GGA-PBEsol run on Co6CuAu11In12 (P31m) finished: density of states within about 0.4 eV of the Fermi level = 0.772 states/eV per atom, spin polarisation near the Fermi level = -42.04 %, largest spin moment on one atom = 1.047 μB
rVV10 run on Zr3TiSeTe7 (P3m1), neutral Zr vacancy (site 3 of 3), 36-atom cell finished: density of states within about 0.4 eV of the Fermi level = 0.555 states/eV per atom